With r2SCAN+U, we obtain for NaFe2O3 [P21, No. 4] (remark: the magnetic order is undecided) a largest site-resolved magnetic moment of 3.90 Bohr magnetons, a magnetization of 0.18 T and a FM stabilisation energy against the most favourable competing order of -50 meV per magnetic atom.
Calculations on PdCrCl6 [P2/c, No. 13] with r2SCAN+U (remark: the magnetic order is undecided) yield a largest site-resolved magnetic moment of 2.75 Bohr magnetons, a magnetization of 0.00 T and a FM stabilisation energy against the most favourable competing order of -11 meV per magnetic atom.
With r2SCAN meta-GGA, we obtain for NaCr5Se8 [C2/m, No. 12] a largest site-resolved magnetic moment of 3.01 Bohr magnetons, a magnetization of 0.59 T and a FM stabilisation energy against the most favourable competing order of 15 meV per magnetic atom.
Calculations on K2ReBr2Cl4 [I4/mmm] with r2SCAN+rVV10 yield a largest site-resolved magnetic moment of 1.81 Bohr magnetons, a magnetization of 0.00 T and a FM stabilisation energy against the most favourable competing order of -20 meV per magnetic atom.
With r2SCAN+U, we obtain for Mn3Fe2O8 [C2/m, No. 12] a largest site-resolved magnetic moment of 3.73 Bohr magnetons, a magnetization of 0.08 T and a FM stabilisation energy against the most favourable competing order of -156 meV per magnetic atom.
With r2SCAN meta-GGA, we obtain for MnRuAs [P-62m, No. 189] a largest site-resolved magnetic moment of 3.90 Bohr magnetons, a magnitude of the spin polarization at the Fermi level of 50 % and a FM stabilisation energy against the most favourable competing order of 37 meV per magnetic atom.
With r2SCAN+U+rVV10, we obtain for RbNiCrF6 [Imma] a largest site-resolved magnetic moment of 2.38 Bohr magnetons, a magnetization of 0.09 T and a FM stabilisation energy against the most favourable competing order of -8 meV per magnetic atom.
With r2SCAN meta-GGA, we obtain for YMnIn [Cmcm, No. 63] a largest site-resolved magnetic moment of 4.01 Bohr magnetons, a magnetization of 0.00 T, a magnitude of the spin polarization at the Fermi level of 0.0 % and a FM stabilisation energy against the most favourable competing order of -54 meV per magnetic atom.